Simulation summary

TiIrO4 (Cmmm), Ga substituting for Ir, 1 in 4 by DFT-PBE → N(E) within ~0.4 eV of E$_F$ 0.348 states/eV per atom
CdInAlO4 (R3m) by MACE-MPA-0 (machine-learned potential) → lowest ω$_{opt}$(Γ) (< 0 if imaginary) 71.94 cm^-1
(100)-oriented alpha-bismuth oxide surface (P2$_1$/c), 10.8 Å slab by r2SCAN+rVV10 (remark: doubtful: it includes the strain energy of another functional's geometry) → surface formation energy 0.70 J/m2
Mg$_2$GeSiN$_4$ (I$\bar{4}$), neutral missing Mg atom (site 2 of 2), periodic cell with 40 atoms by DFT (r2SCAN) → total magnetic moment per cell 2 μB, maximum local spin moment 0.298 μB
Ti$_2$CdPb (Pmmm), In at the Cd position, substitution level 1/8 by DFT-PBE → a 3.082 Å, unit-cell parameter b 4.244 Å, c-axis lattice parameter 6.097 Å, average nearest-neighbor distance at the 12-coordinate dopant site 3.034 Å, volumetric strain based on volume per atom 0.318 %
RhCu (P-6m2), (11-20) surface, 6.7 Å film by DFT (LDA) (remark: doubtful) → magnetic moment per atom 0.00 μB per atom
SnGeSi (P1) by DFT-PBEsol → a 4.149 Å, unit-cell parameter b 7.229 Å, c-axis lattice parameter 10.97 Å
(11$\bar{2}$0)-oriented CdZnO$_2$ surface (R3m), 6.7 Å slab by DFT-PBEsol → ionization potential 5.79 eV
AlB$_2$P$_3$ (P3m1), Si at the Al position, substitution level 1/4 by PET-OMat-S (machine-learned potential) → substitutional energy 0.37 eV
PtAlGa (F$\bar{4}$3m) by DFT (LDA) (remark: doubtful: it includes the strain energy of another functional's geometry) → ΔH$_{mix}$ relative to PtGa$_2$ (Fm$\bar{3}$m) and PtAl$_2$ (Fm$\bar{3}$m) -11.08 meV per atom
tin (Cmce), substitutional Pb impurity (11-fold site), 12.5% Pb-doped by DFT-PBE → N(E) within ~0.4 eV of E$_F$ 0.571 states/eV per atom
zinc-blende InSb (F-43m), Sn substituting for In, 1 in 16 by MACE-MPA-0 (machine-learned potential) → substitutional energy 0.53 eV
BaScGeSi, (010) film, about 8 Å thick (on the ordered crystal's own axes), with Al for the outermost Ge by revPBE → theoretical band gap 0.00 eV
TaMoS4 (P-6m2) by rev-vdW-DF2 → N(E) within ~0.4 eV of E$_F$ 0.330 states/eV per atom
Na$_4$TiSnO$_6$ (C2) by DFT-PBEsol → electron effective mass 0.77 mₑ
(110)-oriented zincblende cadmium sulfide surface (F$\bar{4}$3m), 10.5 Å slab by DFT-PBE → ionization potential 5.96 eV; vs experiment: CdS (phase not stated): ionisation energy 6.7 eV (single crystal, (110) face, 1x1 surface)
vacancy-ordered double perovskite Cs2SnCl6 (Fm-3m), neutral Sn interstitial, 36-atom cell, from the pure elements by r2SCAN+D3(BJ) (remark: doubtful: it includes the strain energy of another functional's geometry) → formation energy E$_f$ 1.25 eV
(010)-oriented W$_2$Mo surface (Fmmm), 6.7 Å slab by DFT-PBEsol → mean nearest-neighbour distance 2.666 Å, film thickness (nucleus to nucleus) 4.307 Å, minimum interatomic distance 2.665 Å
InGaSe$_2$ (Cm), ultrathin sheet, 3 monolayers by HSE06@PBE → CBM depth below vacuum 4.19 eV
RhCu$_3$ (Cmmm) by DFT-PBEsol → a 5.208 Å, unit-cell parameter b 7.139 Å, c-axis lattice parameter 2.591 Å, density 10.12 g/cc, mean nearest-neighbour distance 2.561 Å, Cu–neighbour distance averaged over the 12 closest atoms 2.573 Å
InGa$_2$AlSe$_6$ (R3), neutral missing Ga atom (site 1 of 2), periodic cell with 30 atoms by DFT-PBEsol → average displacement of first-nearest-neighbor atoms away from the defect site -0.010 Å, largest displacement magnitude among host-lattice atoms 0.352 Å
(010)-oriented Si$_3$Ge$_2$Sn surface (Imm2), 4.0 Å thick hydrogen-passivated film by DFT-PBE → ionization potential 4.57 eV
In$_4$TeSe$_2$S (P3m1), Br at the S position, substitution level 1/4 by PBE+D3(BJ) (remark: doubtful) → total magnetic moment per cell 0.110 μB, maximum local spin moment 0.006 μB
Pb2TeS (R-3m), (11-20) surface, 4.4 Å film by DFT-PBE → ionization potential 4.85 eV
Cs$_3$CuO (P6$_3$/mmc) by DFT (LDA) → formation energy -0.47 eV/atom
phenacite-type germanium nitride, C at the N position (site 2 of 2), substitution level 1/16 by MACE-MPA-0+D3(BJ) (machine-learned potential) → substitutional energy 2.50 eV
TiBr3 (R-3), sheet, 1 layer by PBE+D3(BJ) → magnetic moment per atom 0.25 μB per atom
(100)-oriented CdZn$_4$Se$_5$ surface (I$\bar{4}$m2), 6.1 Å slab by vdW-DF-cx → ionization potential 5.52 eV
(010)-oriented brannerite-type cadmium metavanadate surface, 7.1 Å slab by vdW-DF-C09 → CBM depth below vacuum 4.73 eV
ZrTi$_3$S$_2$O$_6$ (C2/m) by DFT-PBE → O–neighbour distance averaged over the 3 closest atoms 2.049 Å, S–neighbour distance averaged over the 3 closest atoms 2.425 Å
TaNb$_2$N$_3$ (R32), neutral missing Ta atom, biaxially strained by -1% in the (0001) plane, cell of 24 atoms by mBJ (remark: doubtful: the moment doesn't fit the electron count, so bands are partly filled on this k-mesh) → total magnetic moment per cell 1.148 μB, maximum local spin moment 0.160 μB
diaspore (HAlO$_2$) (Pnma), (010) surface plane, 4.3 Å slab by DFT (r2SCAN) → ionization potential 8.87 eV